Computed values

We ran ωB97M-V//ωB97X-D3(BJ) on gaseous ZrCl(OH)3 (name: chlorotrihydroxozirconium) (remark: not checked against measurements; a structure keeps a stray imaginary mode) and found that its adiabatic ionization energy is 10.45 eV.
When (111) cleavage with In replacing Cu atoms at the fracture plane in Cu (Fm-3m) (4.52 In per nm² or 1 per 4 primitive cells of the plane, neutral cell, cut between atomic planes 2.06 Å apart, with In in the crystal before cleaving) is calculated with DFT-r2SCAN, the Bader charge of In is 0.43 e, the shortest In-Cu distance is 2.527 Å and the expansion normal to the sheet is 0.26 Å.
When the first intermediate in the aqueous cleavage of the Si-N bond of Si(NHSiH3)2(OH)-NHSiH3 (a cluster model of silicon nitride) by H2SO4 (3 further explicit waters, etchant at 1 mol/L, its parts already together, associative path; at this point: adduct) is calculated with B3LYP-D4/C-PCM, the Si-N distance (bond to the leaving group) is 1.763 Å.
When a Zn atom (bonded to 4 O at 1.87 to 2.02 Å) in a-InGaZnO4 at a low density of 5.53 g/cm³ (defect-free, quenched sample 1) is calculated with HSE06 on r2SCAN geometries (remark: such values missed their lab check; a learned potential made the glass), the quadrupole coupling C_Q of ⁶⁷Zn is -19.8 MHz.
When CF3 on clean Ru(0001) (coverage 0.99 per nm², intact) is calculated with r2SCAN+rVV10, the shortest bond from adsorbate C to surface Ru is 2.09 Å and the largest change in C-F bond length on adsorption is 0.097 Å.
When gaseous Sb(SiMe3) (name: (trimethylsilyl)antimony) is calculated with ωB97M-V//ωB97X-D3(BJ), the ground-state spin multiplicity is 3.
We ran ωB97M-V/SMD//B3LYP-D4 on Ge–Ge bond scission by HF2⁻ in water for the germanium model cluster GeH(GeH3)F–GeH3 (3 further explicit waters, etchant at 1 mol/L, associative path) (remark: this method missed its lab check; ωB97M-V's barriers for Ge and SiGe are far above those from measured etch rates) and found that its gas-phase electronic part of the Gibbs energy barrier at 25 °C is 62.1 kJ/mol, its continuum solvation part of the Gibbs energy barrier at 25 °C is 38.8 kJ/mol, its zero-point part of the Gibbs energy barrier at 25 °C is -9.5 kJ/mol, its thermal enthalpy part of the Gibbs energy barrier at 25 °C is 4.3 kJ/mol and its entropic (-TΔS) part of the Gibbs energy barrier at 25 °C is 41.8 kJ/mol.
We ran RPBE on 2-atom titanium cluster on the (0001) surface of titanium (lowest form found, unreacted with the surface) (remark: the same calculation in r2SCAN+rVV10 missed its lab check; the slab's magnetism may be an artefact) and found that its binding energy per atom against isolated adatoms (positive if bound) is 0.13 eV, its energy to detach one atom as an isolated adatom is 0.26 eV, its energy per atom relative to the bulk metal is 0.58 eV and its binding energy per atom against free atoms (positive if bound) is 4.24 eV.
When gaseous Ir(acac)2 (name: bis(acetylacetonato)iridium) is calculated with r2SCAN-D4//ωB97X-D3(BJ) (remark: not checked against measurements), the vertical electron affinity is 1.10 eV, the adiabatic electron affinity is 1.12 eV and the anion vertical detachment energy is 1.22 eV.
We ran r2SCAN+rVV10 on a 180° domain wall on the (010) plane of Pca2_1 Hf0.5Zr0.5O2 (with the tetragonal pattern reversed and the polar layers shifted by half a cell, cations ordered in planes that alternate along c, at -2% biaxial strain across the polar axis) (remark: not checked against measurements) and found that its theoretical band gap (of a single domain, on the supercell's k-mesh) is 4.52 eV, its theoretical band gap (with the walls, on the supercell's k-mesh) is 3.87 eV, its valence band edge relative to a single domain's is 0.48 eV and its conduction band edge relative to a single domain's is -0.17 eV.
When the reaction N-H* + Hf(OiPr)4 → N-Hf(OiPr)3* + iPrOH (Hf(OiPr)4 = tetraisopropoxohafnium) on AlN(0001) with every outermost Al atom capped, 75% by NH2 and 25% by NH3 (1.00 nm² cell, gas at 10 Pa) is calculated with transition-state theory on HSE06-D3(BJ)//r2SCAN+rVV10 (remark: r2SCAN+rVV10 missed its lab check on sticking probabilities; a lower path may exist; crowded by its periodic images; the polar slab has an unscreened field), the Arrhenius activation energy of the reaction from the adsorbed state (250 °C) is 0.91 eV, the log10 of the rate constant of the reaction from the adsorbed state in s⁻¹ (250 °C) is 2.5, the log10 of the reverse rate constant in s⁻¹ (250 °C) is -0.2 and the log10 of the reaction probability per collision (250 °C) is -5.5.
We ran DFT-r2SCAN on slip by 1/3[1-100] on (0001) in Os (P63/mmc) (under 2% compressive biaxial strain in the plane) and found that its slip vector length is 1.549 Å.
When a B-for-Si substitution in low quartz (SiO2) (charge 0, spin 1/2, about C1 symmetry, nucleus: B with 3 O at 1.37 Å, part of the defect, 2.39 Å from the atom with the most spin) is calculated with DFT-HSE06 (remark: in a test radical the isotropic part was over 25% off the all-electron value), the isotropic ¹¹B hyperfine coupling a is -0.19 MHz and the axial ¹¹B hyperfine coupling b (A∥ = a + 2b) is 1.39 MHz.
We ran r2SCAN+rVV10 on a surface O atom (bonded to 3 Al; 2.8 Å below the surface's top heavy atom; one of 14 alike) of chlorinated α-Al2O3(0001), with 5.1 terminal Cl and 5.1 bridging OH per nm² and found that its shortest bond length O-Al is 1.75 Å and its longest bond length O-Al is 1.86 Å.
We ran r2SCAN ΔSCF on r2SCAN+rVV10 geometries on a C atom (in C2H5Zn; bonded to 2 H, C and Zn) of the adsorbed product of the step O-H* + ZnEt2 → O-ZnEt* + C2H6 on hydroxylated monoclinic HfO2(-111), with 2.3 terminal OH and 2.3 bridging OH per nm² (coverage 0.76 per nm²) (remark: its lab check passed, but had no case like this; the product may have lower forms) and found that its core-level C 1s binding energy (from the vacuum level of the adsorbate-free surface, calibrated to one measured line) is 288.67 eV.
When the reaction NbI5(g) + 13/4 Si3H8(g) → NbSi2(s) + 5/2 SiH2I2(g) + 21/4 SiH4(g) is calculated with RPBE//rev-vdW-DF2 (remark: this method missed its lab check, putting depositions too far uphill), the electronic reaction energy is -2.25 eV, the reaction free energy with each gas at 1 bar (200 °C) is -3.96 eV, the reaction free energy with each gas at 1 bar (300 °C) is -4.28 eV and the reaction free energy with each gas at 1 bar (400 °C) is -4.57 eV.